First-principles data

AlIn3O6 [Cm]
functional: SevenNet-l3i5 (machine-learned potential)
E_form: -1.80 eV per atom

Ga [Cmce, No. 64], (010) surface plane, 11.5 Å film
functional: LDA
remark: doubtful
density of states N(E) averaged over approximately EF ± 0.2 eV: 0.549 states/eV per atom

ordered Sn0.5Ge0.5Se0.5Te0.5 [Pmc21, No. 26], atomically thin sheet, 2 layers
functional: r²SCAN
remark: doubtful
ionization energy: 4.33 eV

ZrTi3N4 [P4/mmm], (110) surface, 8.6 Å film
functional: MACE-MPA-0 (machine-learned potential)
surface formation energy: 1.22 J/m2

Al2Ge2O7 [C2/c, No. 15], (001) surface plane, 4.6 Å film
functional: PBE0@PBE
calculated minimum vertical band gap: 5.883 eV

AlTaO4 [C2/m, No. 12], (100) surface plane, 11.6 Å film
functional: HSE06@PBE
calculated minimum vertical band gap: 5.944 eV

BaSi [Cmcm, No. 63], (001) surface plane, 10.2 Å film
functional: PBE
work function: 2.53 eV

ordered In0.5Ga0.5Se, neutral In_Ga in a sheet, 32-atom cell
functional: PBE
ionization energy: 5.90 eV